With r²SCAN on HSE06 geometries, we obtain for a manganese-on-aluminum substitution in alpha-aluminum oxide (charge 0, spin 2, about C1 symmetry, nucleus: O with 3 Al at 1.83 to 1.97 Å and 1 Mn at 2.07 Å, 2.07 Å from the atom with the most spin) a ¹⁷O NQCC of 2.37 MHz and a Voronoi atomic spin population ρ of 0.052 electrons.
Calculations on a lead-on-hafnium substitution in monoclinic hafnia (space group P21/c) (charge -1, spin 1/2, about C1 symmetry, nucleus: O with 2 Hf at 1.99 to 2.08 Å and 1 Pb at 2.18 Å, 2.18 Å from the atom with the most spin) with r²SCAN on HSE06 geometries (remark: this charge is never the stable one) yield a ¹⁷O NQCC of -2.50 MHz and a Voronoi atomic spin population ρ of 0.094 electrons.
With r²SCAN on HSE06 geometries, we obtain for an iron-on-zirconium substitution in monoclinic zirconium dioxide (charge -2, spin 2, about C1 symmetry, nucleus: O with 3 Zr at 2.10 to 2.18 Å, 2.47 Å from the atom with the most spin) a ¹⁷O NQCC of 1.16 MHz and a Voronoi atomic spin population ρ of 0.026 electrons.